1. LiSr2IO6 in C2/m: DFT-r2SCAN theoretical band-gap energy 3.44 eV
2. GdAuAl3 in I4mm: DFT-r2SCAN net magnetization 0.00 Bohr magnetons per atom
3. BaAg2As4 in I4/mmm: r2SCAN+rVV10 cell volume per atom 25.9 Å³/atom
4. Sr2RhTaO6 in I4/m: DFT-HSE06 theoretical smallest direct gap 3.04 eV